Q: What does PBEsol give for a 3-atom Re cluster on bare RuAl(110) (unreacted with the surface) (remark: the same calculation in r2SCAN+rVV10 missed its lab check)?
A: The energy of the non-flat (heaped or upright) geometry referenced to the flat-lying geometry is 1.41 eV.

Task: estimate the PBEsol result for Bi_5 on unpassivated Si(100) p(2×2) (buckled-dimer reconstruction) (no chemical reaction with the support) (remark: the same calculation in r2SCAN+rVV10 missed its lab check).
Answer: energy of the non-flat (heaped or upright) geometry referenced to the flat-lying geometry 0.83 eV